Calculated properties

With r2SCAN+rVV10, we obtain for MgAl2CS2 [#164] a modulus of elasticity in shear of 44 GPa and a Young's modulus of elasticity of 116 GPa.

Calculations on CeNi16Si7O32 [#215] with r2SCAN+U yield a modulus of elasticity in shear of 86 GPa and a Young's modulus of elasticity of 226 GPa.

Calculations on Fe12Co9Ge2C6 [#225] with DFT (PBEsol) yield a modulus of elasticity in shear of 136 GPa and a Young's modulus of elasticity of 351 GPa.

With DFT (r2SCAN), we obtain for WAl12 [Im-3] a modulus of elasticity in shear of 64 GPa and a Young's modulus of elasticity of 158 GPa.

With DFT (r2SCAN), we obtain for Ga16Al15Si2As31 [#1] a modulus of elasticity in shear of 47 GPa and a Young's modulus of elasticity of 116 GPa.

With r2SCAN+U, we obtain for NiMnO2 [#166] a modulus of elasticity in shear of 86 GPa and a Young's modulus of elasticity of 224 GPa.

Calculations on ScCuGe [P-62m] with DFT (r2SCAN) yield a modulus of elasticity in shear of 76 GPa and a Young's modulus of elasticity of 186 GPa.

With DFT (r2SCAN), we obtain for Na9CaZr24N36 [#6] a modulus of elasticity in shear of 79 GPa and a Young's modulus of elasticity of 198 GPa.

With r2SCAN+rVV10, we obtain for weberite-type La3TaO7 a modulus of elasticity in shear of 76 GPa and a Young's modulus of elasticity of 195 GPa.

With DFT (r2SCAN), we obtain for L10 PdCd a modulus of elasticity in shear of 46 GPa and a Young's modulus of elasticity of 124 GPa.

Calculations on CsGa(SO4)2 [#147] with r2SCAN+rVV10 yield a modulus of elasticity in shear of 29 GPa and a Young's modulus of elasticity of 68 GPa.

With DFT (r2SCAN), we obtain for Pt10Ag7GaB2 [#8] a modulus of elasticity in shear of 46 GPa and a Young's modulus of elasticity of 126 GPa.